DFT results

r²SCAN+rVV10 predicts that the reaction Si-O + NH3 → Si-NH2 + H-O of one molecule with one Si-O bond in organosilica glass (SiCOH) with Si:CH3 = 3:1 (model composition Si30C10O55H30) (at a typical Si–O–Si linkage of 153°, breaking bond 1.6 Å, target Si bonded to 4 O, leaving O to 2 Si) (remark: the glass is a bond-switching model; rough, as the saddle's unstable mode wasn't resolved) has a zero-point correction to the transition-state energy (relative to the free gas and the empty glass) of 0.12 eV.